Calculated properties

anatase TiO2 (I41/amd), Mo on Ti's site by HSE06 hybrid DFT => nearest-neighbour Mo–O distance, charge state +2 1.87 angstrom, Mo displacement from the ideal lattice site, charge state +2 0.00 angstrom, nearest-neighbour Mo–O distance, charge state +1 1.83 angstrom, Mo displacement from the ideal lattice site, charge state +1 0.09 angstrom